amorphous 2:1:3 indium-gallium-zinc oxide, In atom (with a share of the trapped electrons; neighbours O at 2.15, 2.24, 2.32 and 2.34 Å; nearest metal In at 3.35 Å; 1.91 Å from the defect) at an O vacancy (charge 0; the missing O was bonded to 3 In and 1 Zn; nearest metals In at 1.9 Å, Zn at 2.3 Å, In at 2.4 Å, In at 2.5 Å and Zn at 2.8 Å) by r²SCAN (remark: such values missed their lab check, which had only other elements; a learned potential made the glass; it may ionize in a larger cell) -> ¹¹⁵In quadrupole coupling C_Q (eQV_zz/h) -185 MHz, quadrupolar asymmetry parameter ηQ 0.26
amorphous In-Zn oxide (In:Zn = 1:2), In atom (bonded to 6 O; 2.53 Å from the defect) at interstitial H (charge +1; as a hydroxyl; nearest metals Zn at 2.3 Å, In at 2.5 Å, In at 2.6 Å, In at 2.8 Å and In at 2.9 Å) by r²SCAN (remark: such values missed their lab check, which had only other elements; a learned potential made the glass) -> ¹¹⁵In quadrupole coupling C_Q (eQV_zz/h) -201 MHz, quadrupolar asymmetry parameter ηQ 0.67
amorphous InGaZnO4 (cooled at 270 K/ps), In atom (with a share of the trapped electrons; neighbours O at 2.09, 2.16, 2.23 and 2.49 Å; nearest metal In at 2.75 Å; 3.03 Å from the defect) at interstitial H (charge -1; as a hydroxyl; nearest metals Zn at 2.3 Å, Zn at 2.4 Å, In at 3.0 Å, Ga at 3.0 Å and In at 3.0 Å) by LAK on r²SCAN geometries (remark: such values missed their lab check, which had only other elements; a learned potential made the glass; metals trap two of the electrons, and in HSE06 such forms are almost never as stable as charge +1) -> ¹¹⁵In quadrupole coupling C_Q (eQV_zz/h) -280 MHz, quadrupolar asymmetry parameter ηQ 0.22
amorphous In-Zn mixed oxide with a molar In-to-Zn ratio of 1:1, In atom (bonded to 5 O; to 4 O without the defect; 3.03 Å from the defect) at an O vacancy (charge +2; the missing O was bonded to 2 In and 2 Zn; nearest metals Zn at 2.1 Å, In at 2.3 Å, Zn at 2.5 Å, In at 3.0 Å and In at 3.6 Å) by LAK on r²SCAN geometries (remark: such values missed their lab check, which had only other elements; a learned potential made the glass; includes a lasting rearrangement of the glass) -> ¹¹⁵In quadrupole coupling C_Q (eQV_zz/h) -333 MHz